First-principles data

| Crystal | System | Functional | Remark | Log10 of the rate per bond in s⁻¹ (in equilibrium with the gas at 1 bar, 25 °C) |
|---|---|---|---|---|
| borophosphosilicate glass with three B and two P to 14 Si (modelled as Si28B6P4O75) | reaction P-O + NH3 → P-NH2 + H-O of one molecule with one P-O bond, at one 1.58 Å bond picked for a low transition state and for a low product, with the attacked P bonded to 4 O, and the leaving O to 1 P and 1 Si at an angle of 122° to the bond | transition-state theory on r2SCAN+rVV10 | not checked against measurements; the glass is a bond-switching model; other bonds change too; may be several orders of magnitude too high; no tunnelling or back reaction | -18.8 |